First-principles data

We ran r2SCAN+rVV10 on the reaction O-H* + Y(MeCp)3 → O-Y(MeCp)2* + MeCpH (Y(MeCp)3 = tris(methylcyclopentadienyl)yttrium) on amorphous HfO₂ with 6.7 OH/nm² (1.19 nm² surface unit cell) (remark: one patch of a glass that a learned potential made) and found that its Y-O distance of the bond formed in the reaction, in the product geometry is 2.26 angstrom.